According to r²SCAN+rVV10, CuHg2BSe4 (space group I-4) has a {001} Wulff area fraction of 0.0 %.

At the r²SCAN level, ScP (space group P6₃/mmc) shows a net magnetization of 0.00 μB per atom.

At the r²SCAN level, BaCaGe (space group Pnma) shows an atomic volume of 33.3 Å3/atom.

At the r²SCAN level, a boron interstitial in Zr₄CuN₂ (space group Cmcm) shows a binding energy Eb of one inserted B atom of -0.95 eV, a relaxation volume of one B interstitial of 8.5 Å^3 and a difference in total cell magnetic moment (with minus without one interstitial B atom) of 0.00 Bohr magnetons.